Calculated properties

compound	symmetry	case	experiment	functional	remark	result
lanthanum rhodium phosphide (LaRhP)	P$\bar{6}$m2	-	-	DFT-r2SCAN	-	formation energy from the elements -1.36 eV atom⁻¹
Pt2AuLi3	P4/mmm	at 3 GPa	-	DFT-PBEsol	-	average volume per atom 13.3 Å³ per atom
SnGe$_4$Si	Imm2	-	-	DFT (LDA)	-	G$_{VRH}$ 50.00 GPa; VRH Young's modulus 121.1 GPa; ν$_H$ 0.211; Vickers hardness predicted by an empirical model 7.550 GPa; isotropic aggregate V$_P$ 5.109 km s⁻¹; transverse acoustic velocity v$_T$ in polycrystalline form 3.092 km s⁻¹
rock-salt HfC	Fm$\bar{3}$m	-	-	r2SCAN+rVV10	-	DOS near E$_F$ (about ±0.4 eV) 0.121 states/eV per atom
lead titanium oxide (Pb$_2$Ti$_3$O$_8$)	C2/m	+1% biaxial strain in the (010) plane	-	DFT-r2SCAN	-	longest Pb–X distance (X = first-shell neighbor) 2.349 Å; out-of-plane strain ε$_⊥$ for the (010) orientation -0.546 %
CuHf2P3	P-4m2	-	-	OFR2	-	DOS near E$_F$ (about ±0.2 eV) 0.326 states/eV per atom
Cd$_2$GeSiAs$_3$P	P1	-	-	PET-OMAD-S (machine-learned potential)	-	transverse acoustic velocity v$_T$ in polycrystalline form 2.451 km s⁻¹; θ$_D$ from the mean sound velocity 284.1 K
intermetallic MgIr$_2$Sn$_2$	P$\bar{3}$m1	+1.5% biaxial strain in the (11-20) plane	-	OFR2	-	theoretical E$_{gap}$ 0.00 eV
intermetallic WMoSn	I4/mmm	+1% biaxial strain in the (001) plane, other dimensions held	-	DFT-r2SCAN	-	DOS near E$_F$ (about ±0.2 eV) 0.319 states/eV per atom; strain energy per atom 4.851 meV atom⁻¹; average in-plane stress (σ$_{xx}$ + σ$_{yy}$)/2 (tensile > 0) 4.040 GPa
Hf3MoIr2	Cmmm	-	-	DFT-PBEsol	-	softest optical mode frequency at q = 0 (negative if unstable) 92.49 cm-1
intermetallic Cu$_7$Sn	Fm$\bar{3}$m	-	-	HSE12	-	average volume per atom 13.3 Å³ per atom
Cu2HgGeTe2SSe	Cm	-	-	DFT-HSE06	doubtful: it includes the strain energy of another functional's geometry	alloy formation enthalpy from the Cm parent compounds Cu$_2$HgGeS$_3$Se and Cu$_2$HgGeTe$_3$Se 24.08 meV atom⁻¹
AgCu2Al	Pmm2	-	-	SCAN+rVV10	-	formation energy from the elements -0.12 eV atom⁻¹
MgCdSn2P2As2	P1	-1.5% uniaxial strain along [100]	-	DFT-r2SCAN	-	softest optical mode frequency at q = 0 (negative if unstable) 60.91 cm-1
tin lead silicide (SnPbSi$_6$)	P$\bar{4}$2m	-	-	GFN1-xTB (tight binding)	-	softest optical mode frequency at q = 0 (negative if unstable) 39.86 cm-1
scandium indium aluminum nitride (Sc$_2$InAl$_2$N$_5$)	I4mm	-	-	DFT (LDA)	-	effective mass of electrons 0.25 mₑ
rubidium cadmium chloride (RbCdCl$_3$)	P6$_3$/mmc	-0.75% biaxial strain in the (10-10) plane	-	r2SCAN+D3(BJ)-ATM+SOC	-	strain energy per atom 0.410 meV atom⁻¹; average in-plane stress (σ$_{xx}$ + σ$_{yy}$)/2 (tensile > 0) -0.316 GPa
intermetallic CrMn$_2$Ni	Fm$\bar{3}$m	+3.6% biaxial strain in the (001) plane	-	DFT-r2SCAN	-	total magnetic moment per atom 3.01 μB/atom
zinc-blende InP	F$\bar{4}$3m	+1.2% shear strain between [110] and [001]	unstrained InP (zincblende, F-43m): band gap = 1.34 eV (300 K, direct)	WC	-	theoretical minimum direct band gap 0.456 eV
intermetallic Sc$_3$NiCu$_2$	Cmmm	+1.5% biaxial strain in the (001) plane	-	r2SCAN+rVV10	-	DOS near E$_F$ (about ±0.2 eV) 0.644 states/eV per atom; strain energy per atom 3.356 meV atom⁻¹; average in-plane stress (σ$_{xx}$ + σ$_{yy}$)/2 (tensile > 0) 2.201 GPa
SrBiAsO$_6$	P312	+1.2% biaxial strain in the (0001) plane	-	DFT-HSE06	-	softest optical mode frequency at q = 0 (negative if unstable) 118.5 cm-1
ruthenium antimonide (Ru$_3$Sb)	P6$_3$/mmc	-	-	DFT-HSE06	doubtful: it includes the strain energy of another functional's geometry	formation energy from the elements 0.17 eV atom⁻¹
AlB2-type TaB$_2$	-	-1% uniaxial strain along [11-20]	-	DFT-r2SCAN	-	average transverse strain 0.242 %
intermetallic Hf$_2$TiAu$_9$	P$\bar{3}$m1	-	-	MACE-MPA-0 (machine-learned potential)	-	transverse acoustic velocity v$_T$ in polycrystalline form 1.143 km s⁻¹; θ$_D$ from the mean sound velocity 146.5 K